Task: estimate the r2SCAN with hybrid band edges result for an a-Si₀.₆Zr₀.₄O₁.₂₂N₀.₅₂/4H-SiC stack (remark: a learned potential made the glass; this method failed a lab check: barrier for electrons).
Answer: electron barrier 0.852 eV

Task: estimate the r2SCAN+rVV10 with HSE06 band edges result for a GaS/MgAl₂S₄ van der Waals heterostructure (remark: this method failed a lab check: barrier for holes).
Answer: hole barrier from the lower sheet into the upper 0.877 eV